DFT results

* CuCoF4 [Immm]: PBEsol magnetic moment 0.1 μB/atom
* Co6RuNi [Pmm2]: PBEsol magnetic moment 1.2 μB/atom
* Fe₂O [P3̄m1]: WC magnetic moment 2.2 μB/atom
* SmTeF [P4/nmm]: PBEsol magnetic moment 1.8 μB/atom